Formula, System, Functional, Remark, Result
clean (111) surface of iridium, "band of the Ir-O stretch of O bonded to C and Ir (one mode per cell) at the reacting site before the step OMe* + H* → MeOH (earlier: MeOH dissociates at a bond to H), cell covering 1.0 square nanometres", r²SCAN+rVV10, -, average length of the stretching bonds 1.969 Å; longitudinal interatomic force constant (Cartesian IFC) of the bond 13.0 eV/Å²
β-Si3N4(0001) with 6.0 NH2 and 6.0 NH per nm², "band of the free N-H stretch of hydrogen-bonded NH2 bonded to Si (the lower in wavenumber of 2 such; one mode per cell) at the reacting site before the step N-H* + N-Hf(NH2)3* → (N)2Hf(NH2)2* + NH3 (earlier: HfCl4 binds at N-H and loses Cl as HCl, then NH3 replaces the grafted group's Cl with NH2, releasing HCl (three times)), 1.5 nm² cell", DFT (PBEsol), -, average length of the stretching bonds 1.024 Å
hydroxylated monoclinic HfO2(-111) slab carrying 2.3 bridging and 2.3 terminal OH groups per square nanometer, "band of the symmetric Ga-C stretch of CH2 bonded to C and Ga (2 modes per cell) at the reacting site after the step O-H* + GaEt3 → O-GaEt2* + C2H6, cell covering 1.3 square nanometres", rev-vdW-DF2, the product may have lower forms, average length of the stretching bonds 1.994 Å
hydroxylated (101) face of α-cristobalite SiO2 with 4.9 OH nm⁻² present as single silanols, "band of the Si-O stretch of O bonded to Hf and Si (mixed with the Hf-O stretch of O bonded to Hf and Si; one mode per cell) at the reacting site after the step O-Hf(C5H5)2Cl* + H2O → O-Hf(C5H5)2(OH)* + HCl (earlier: HfCp2Cl2 binds at O-H and loses Cl as HCl), cell covering 1.6 square nanometres", DFT (PBEsol), another conformer than in r2SCAN+rVV10; the product may have lower forms, average length of the stretching bonds 1.600 Å
clean silicon (111)-2×2 with adatoms, "band of the symmetric As-H stretch of AsH2 bonded to Si (one mode per cell) at the reacting site after the step AsH3(g) → AsH2* + H* (at an adatom and the nearest rest atom (bare Si and bare Si)), cell covering 1.5 square nanometres", r²SCAN+rVV10, the product may have lower forms, average length of the stretching bonds 1.521 Å; longitudinal interatomic force constant (Cartesian IFC) of the bond 16.8 eV/Å²
"Si0.5Ge0.5(100), with OH on each dimer's Si and H on its Ge, on alternate sides of the row", "band of the Ge-H stretch of GeH bonded to three Si (one mode per cell) at the reacting site after the step O-H* + SiMe3(NMe2) → O-SiMe3* + HNMe2, cell covering 1.2 square nanometres", rev-vdW-DF2, one random arrangement of the alloy; the product may have lower forms, average length of the stretching bonds 1.551 Å
clean (111) surface of rhodium, "band of the Ti-Cl stretch of Cl bonded to Ti (one mode per cell) at the reacting site after the step TiCl4 → TiCl3* + Cl*, cell covering 1.0 square nanometres", r²SCAN+rVV10, the product may have lower forms, average length of the stretching bonds 2.215 Å; longitudinal interatomic force constant (Cartesian IFC) of the bond 12.4 eV/Å²
amorphous InGaZnO4 slab bearing 6.9 OH per square nanometer of surface, "band of the symmetric C-H stretch of CH3 bonded to C (3 modes per cell) at the reacting site after the step O-H* + Si(OEt)4 → O-Si(OEt)3* + EtOH, cell covering 1.2 square nanometres", r²SCAN+rVV10, "one small patch, and a learned potential made the glass; the product may have lower forms", average length of the stretching bonds 1.094 Å; longitudinal interatomic force constant (Cartesian IFC) of the bond 29.6 eV/Å²
bare (0001) surface of hexagonal La2O3, "band of the antisymmetric La-O stretch of O bonded to Hf and three La (one mode per cell) at the reacting site after the step HfCl4 → HfCl3* + Cl*, cell covering 1.2 square nanometres", rev-vdW-DF2, "other bonds also changed, which the equation doesn't show; the product may have lower forms", average length of the stretching bonds 2.451 Å
clean (111) surface of platinum, "band of the symmetric Mo-Cl stretch of Cl bonded to Mo (one mode per cell) at the reacting site after the step MoO2Cl2 → MoOCl2* + O*, cell covering 1.1 square nanometres", r²SCAN+rVV10, the product may have lower forms, average length of the stretching bonds 2.276 Å; longitudinal interatomic force constant (Cartesian IFC) of the bond 11.7 eV/Å²
OH-terminated α-Al2O3(0001) with 15.3 bridging OH nm⁻², "band of the O-H stretch of OH bonded to two Al (the lower in wavenumber of 2 such; one mode per cell) at the reacting site before the step O-H* + Si(nPr)Cl3 → O-Si(nPr)Cl2* + HCl, cell covering 1.4 square nanometres", r²SCAN+rVV10, -, average length of the stretching bonds 0.961 Å; longitudinal interatomic force constant (Cartesian IFC) of the bond 49.2 eV/Å²